r2SCAN predicts that CaV2O6·4H2O (#2) has a calculated density of 2.47 g/cm^3, an energy relative to the most stable decomposition products of 4 meV/atom and a cohesive energy E_c of 4.59 eV per atom. In experiments on it, the density is 2.45 g/cm³ (rossite, listed as specific gravity).
r²SCANh gives La2IrTa3O12 (#2) a calculated density of 8.26 g/cm^3 and an energy relative to the most stable decomposition products of 54 meV/atom.
r2SCAN gives Ba7PbO8 (#160) a calculated density of 6.40 g/cm^3 and a cohesive energy E_c of 5.06 eV per atom.
r2SCAN predicts that KSc4As2Te3 (#194) has a calculated density of 4.85 g/cm^3, an energy relative to the most stable decomposition products of 42 meV/atom, a cohesive energy E_c of 4.45 eV per atom and an electronic density of states at the Fermi level N(E_F) of 0.34 per eV per atom.
r²SCAN+rVV10 predicts that M'-type GdTaO4 has a calculated density of 8.91 g/cm^3, an energy relative to the most stable decomposition products of -69 meV/atom and a cohesive energy E_c of 7.57 eV per atom.
r²SCAN+U predicts that MgMnMo3O8 (#186) has a calculated density of 5.64 g/cm^3 and an energy relative to the most stable decomposition products of 67 meV/atom.
r²SCAN+rVV10 predicts that CsReSiN4 (#164) has a calculated density of 5.58 g/cm^3, an energy relative to the most stable decomposition products of 41 meV/atom and a cohesive energy E_c of 5.33 eV per atom.
r²SCAN+rVV10 gives NaSiSe2 (#2) a calculated density of 3.33 g/cm^3, an energy relative to the most stable decomposition products of 2 meV/atom and a cohesive energy E_c of 3.70 eV per atom.
r2SCAN predicts that Cs2PbHf2O6 (P21/c) has a calculated density of 7.36 g/cm^3, an energy relative to the most stable decomposition products of 63 meV/atom and a cohesive energy E_c of 5.76 eV per atom.
r²SCAN+rVV10 predicts that Pr2SeS2 (I-42d) has a calculated density of 5.63 g/cm^3 and an energy relative to the most stable decomposition products of 40 meV/atom.
r2SCAN predicts that Ba2GeN2 (P42/mbc) has a calculated density of 5.63 g/cm^3, an energy relative to the most stable decomposition products of 33 meV/atom and a cohesive energy E_c of 4.21 eV per atom.
r²SCAN+U predicts that GaAs3O9 (#15) has a calculated density of 4.10 g/cm^3 and an energy relative to the most stable decomposition products of 47 meV/atom.
r2SCAN predicts that WOs3Ir3 (#176) has a calculated density of 22.11 g/cm^3, an energy relative to the most stable decomposition products of 26 meV/atom, a cohesive energy E_c of 7.86 eV per atom and an electronic density of states at the Fermi level N(E_F) of 0.49 per eV per atom.
r²SCAN+rVV10 gives ordered Ta2Se0.5S0.5 (#99) a calculated density of 12.93 g/cm^3, an energy relative to the most stable decomposition products of 30 meV/atom, a cohesive energy E_c of 7.14 eV per atom and an electronic density of states at the Fermi level N(E_F) of 0.59 per eV per atom.
r²SCANh gives BiCu23GaAs7S32 (#111) a calculated density of 4.60 g/cm^3.
r2SCAN predicts that HfAl2P2Se2 (#164) has a calculated density of 4.55 g/cm^3, an energy relative to the most stable decomposition products of 123 meV/atom, a cohesive energy E_c of 4.59 eV per atom and an electronic density of states at the Fermi level N(E_F) of 0.12 per eV per atom.
r²SCAN+rVV10 predicts that MgSe (#62) (no spin) has a calculated density of 3.90 g/cm^3 and a cohesive energy E_c of 3.65 eV per atom. When MgSe (phase not stated) is measured, the density is 4.21 g/cm³ and the cohesive energy is 662 kJ/mol (heats of formation).
r²SCAN+rVV10 gives CsNaZr5Ni4Cu2Sn6 (#156) a calculated density of 6.54 g/cm^3, a cohesive energy E_c of 4.80 eV per atom and an electronic density of states at the Fermi level N(E_F) of 0.24 per eV per atom.
r2SCAN gives NiCu2AgAuAl2 (#129) a calculated density of 9.49 g/cm^3, a cohesive energy E_c of 4.00 eV per atom and an electronic density of states at the Fermi level N(E_F) of 0.27 per eV per atom.
r2SCAN gives Zr6B4AsN3 (#194) (no spin) a calculated density of 6.82 g/cm^3, a cohesive energy E_c of 6.84 eV per atom and an electronic density of states at the Fermi level N(E_F) of 0.316 per eV per atom.
r²SCAN+rVV10 gives Ti3Hg4B4 (#164) a calculated density of 10.78 g/cm^3, a cohesive energy E_c of 4.51 eV per atom and an electronic density of states at the Fermi level N(E_F) of 0.388 per eV per atom.
r2SCAN predicts that TaGeSb (P4/nmm) has a calculated density of 10.90 g/cm^3, an energy relative to the most stable decomposition products of 16 meV/atom, a cohesive energy E_c of 5.00 eV per atom and an electronic density of states at the Fermi level N(E_F) of 0.29 per eV per atom.
r2SCAN gives Rh2NbGa (#139) a calculated density of 10.40 g/cm^3, an energy relative to the most stable decomposition products of -33 meV/atom, a cohesive energy E_c of 5.73 eV per atom and an electronic density of states at the Fermi level N(E_F) of 0.35 per eV per atom.
r2SCAN predicts that V3Ni13Cu2 (#65) has a calculated density of 8.88 g/cm^3, an energy relative to the most stable decomposition products of 29 meV/atom, a cohesive energy E_c of 4.69 eV per atom and an electronic density of states at the Fermi level N(E_F) of 0.64 per eV per atom.